| crystal | space group | system | theory | result |
|---|---|---|---|---|
| SrAuMnAs2 | I-4m2 | +1.8% shear strain between [001] and [100] | MACE-MPA-0 (machine-learned potential) | strain energy Es 0.250 meV atom⁻¹; tangential stress 0.199 GPa |
| ZrTi₃Si₃Ge | Pm | under biaxial strain of +1.6% in the (001) plane | PET-OMat-S (machine-learned potential) | strain energy Es 6.088 meV atom⁻¹; avg. in-plane stress (+ = tension) 3.753 GPa |
| Ba₂SrZr₂SnO₉ | P3m1 | under biaxial strain of +1% in the (0001) plane | rigid-ion Morse (force field) | strain energy Es 2.695 meV atom⁻¹; avg. in-plane stress (+ = tension) 2.960 GPa |
| Hf3Nb3C5 | Cm | -3% biaxial strain in the (100) plane, other dimensions held | MACE-MPA-0 (machine-learned potential) | strain energy Es 46.29 meV atom⁻¹; avg. in-plane stress (+ = tension) -20.84 GPa |